hybrid DFT (HSE06) run on ordered SnS₁.₅Se₀.₂₅Te₀.₂₅ (#8), Sb_{Sn} (next to 5 S and 1 Te), 1 in 8 (remark: doubtful: it includes the strain energy of another functional's geometry) finished: energy of substitution = 1.0 eV